Simulation summary

## Sc2InSe (space group R-3m), (11-20) surface, 3.6 Å film
mBEEF results
density of states within about 0.2 eV of the Fermi level: 0.879 states/eV per atom

## Hf2ZrCoCu2Al3 (space group Amm2), (110) surface, 5.6 Å film
PBEsol results
density of states within about 0.2 eV of the Fermi level: 0.836 states/eV per atom